First-principles data

crystal  symmetry  method  isochoric specific heat at 298 K [J/(g K)]
orthorhombic Ag₃NaO₂  Ibam  r2SCAN  0.347
rhombohedral NdRbS₂  R-3m  r²SCAN+rVV10  0.322
Sr3Ga3Ge2TaO14  P321  r2SCAN  0.425
monoclinic RbBa₂N₁₅  P2/c  r2SCAN  0.547
rhombohedral In₂ScFeO₆  R3  r²SCAN+U  0.458
orthorhombic V₄ZnMgO₁₀  Amm2  r²SCAN+U  0.642
orthorhombic VCuO₄  Imma  r²SCAN+rVV10  0.601
Zr3O3N2  Cmcm  r2SCAN  0.428
trigonal BiB₂O₄F  P3₂  r2SCAN  0.378
1111-type FeCaAsF  -  r2SCAN  0.481
triclinic AgB₂S₄O₁₆  P-1  r2SCAN  0.650
cubic scandium(III) oxide  -  r2SCAN  0.681
CsHSO4  P21/c  r2SCAN  0.465
MnAl2Se3S  P1  r2SCAN  0.415
C10H16N2O8  P-1  r²SCAN+rVV10  1.15
monoclinic CdAg₂SiTe₃Se  Cm  r²SCAN+rVV10  0.233
NaLi2PO4  Pnma  r2SCAN  1.02
trigonal Al₃Ca₃SbSi₂O₁₄  P321  r2SCAN  0.648
trigonal SnAlSbO₆  P-31c  r2SCAN  0.428
monoclinic TlHP₂O₇  P2₁/c  r2SCAN  0.447
tetragonal SnBa₄Te₅  I4  r²SCAN+rVV10  0.188
triclinic NaBrO₂·3H₂O  P-1  r²SCAN+rVV10  0.968
orthorhombic SnTb₂S₅  Pbam  r2SCAN  0.307
BaSrAl4O8  Imm2  r2SCAN  0.530
SrY2O4  Fd-3m  r2SCAN  0.440
orthorhombic CuYS₂  Pnma  r2SCAN  0.426
orthorhombic magnesium orthostannate (Mg₂SnO₄)  Pbam  r2SCAN  0.563
tetragonal MnNdSbO  P4/nmm  r2SCAN  0.269
orthorhombic cesium tetrachlorocuprate(II) (Cs₂CuCl₄)  Pnma  r²SCAN+rVV10  0.356
triclinic AlIn₃Cu₄Se₈  P1  r2SCAN  0.301
wurtz-stannite MgCu₂SiSe₄  -  r2SCAN  0.372
rhombohedral BiLaO₃  R3c  r2SCAN  0.273